Calculated properties

With r2SCAN+D3(BJ)+SOC, we obtain for Ba1 Ga3 Pt1(100) (I4mm) (slab thickness = 6.7 Å) (remark: doubtful: it includes the strain energy of another functional's geometry) a surface energy per unit area of 1.06 J m-2. Calculations on Cu1 In1 S2(010) (Pna21) (slab thickness = 3.9 Å) with DFT-PBEsol yield a surface energy per unit area of 0.46 J m-2. Calculations on Au1 Ba3(110) (Cmcm) (slab thickness = 12.6 Å) with r2SCAN+rVV10 yield a surface energy per unit area of 0.54 J m-2. With DFT-PBEsol, we obtain for Mg1 S1 Se2 Zn2(100) (Imm2) (slab thickness = 9.9 Å) a surface energy per unit area of 0.45 J m-2. With PET-OMat-S (machine-learned potential), we obtain for the (001) surface of Rh2Pt5 (C2/m) (6.1 Å film) a surface energy per unit area of 2.09 J m-2. Calculations on the (100) surface of AuAg2 (Immm) (8.5 Å film) with DFT-HSE06 (remark: doubtful: it includes the strain energy of another functional's geometry) yield a surface energy per unit area of 0.98 J m-2. With HSE12s, we obtain for La4 Se5 Y1(001) (I4/m) (slab thickness = 11.9 Å) (remark: doubtful: it includes the strain energy of another functional's geometry) a surface energy per unit area of 0.50 J m-2. Calculations on Al6 As1 Sb5(100) (C2) (slab thickness = 12.9 Å) with DFT (LDA) (remark: doubtful: it includes the strain energy of another functional's geometry) yield a surface energy per unit area of 0.70 J m-2. Calculations on P2 Y1 Zr1(10-10) (R-3m) (slab thickness = 11.0 Å) with r2SCAN+SOC (remark: doubtful: it includes the strain energy of another functional's geometry) yield a surface energy per unit area of 1.99 J m-2. With HISS, we obtain for Al4 Cu2 Ti3(010) (C2/m) (slab thickness = 8.5 Å) (remark: doubtful: it includes the strain energy of another functional's geometry) a surface energy per unit area of 1.89 J m-2. Calculations on the (100) surface of Ru2NiCuAl4 (I4mm) (6.0 Å film) with DFT-PBEsol yield a surface energy per unit area of 2.15 J m-2. Calculations on the (100) surface of La3Si2C2 (I4/mmm) (9.5 Å film) with DFT-HSE06 (remark: doubtful: it includes the strain energy of another functional's geometry) yield a surface energy per unit area of 1.22 J m-2. With DFT-r2SCAN, we obtain for the (010) surface of Cd2ZnS2Te (Imm2) (8.4 Å film) a surface energy per unit area of 0.39 J m-2. Calculations on the (100) surface of Cd2Zn3S2Se3 (Imm2) (8.0 Å film) with PET-OMAD-S+D3(BJ) (machine-learned potential) yield a surface energy per unit area of 0.63 J m-2. With TPSS, we obtain for Ge1 Li1 Pd1 Sc1(110) (F-43m) (slab thickness = 4.4 Å) (remark: doubtful: it includes the strain energy of another functional's geometry) a surface energy per unit area of 1.22 J m-2. Calculations on Cr1 Pd4(001) (I4/m) (slab thickness = 3.9 Å) with r2SCAN+rVV10 (remark: not the ground state; doubtful: it includes the strain energy of another functional's geometry) yield a surface energy per unit area of 2.03 J m-2. Calculations on the (010) surface of InAl2AsSb2 (Imm2) (6.5 Å film) with WC yield a surface energy per unit area of 0.68 J m-2. Calculations on Ba2 S3 Y1(10-10) (P-3m1) (slab thickness = 14.4 Å) with r2SCAN+rVV10 yield a surface energy per unit area of 0.90 J m-2. Calculations on Al1 In1 Se2(100) (P-1) (slab thickness = 4.9 Å) with DFT-r2SCAN (remark: doubtful: it includes the strain energy of another functional's geometry) yield a surface energy per unit area of 0.14 J m-2. With DFT-PBEsol, we obtain for the (10-10) surface of BaSr (P-3m1) (7.4 Å film) a surface energy per unit area of 0.39 J m-2. Calculations on Ca1 Hf2 N4 Sc1(110) (Imma) (slab thickness = 6.9 Å) with DFT (LDA) (remark: doubtful: it includes the strain energy of another functional's geometry) yield a surface energy per unit area of 1.67 J m-2. With r2SCAN+D3(BJ)-ATM+SOC, we obtain for D024 TiPt3(0001) (slab thickness = 4.5 Å) a surface energy per unit area of 2.12 J m-2. With DFT-PBEsol, we obtain for In1 Pd1 Sr1(001) (Pnma) (slab thickness = 16.9 Å) a surface energy per unit area of 0.93 J m-2. With DFT-PBEsol, we obtain for the (100) surface of Np (P4/nmm) (11.4 Å film) a surface energy per unit area of 2.21 J m-2.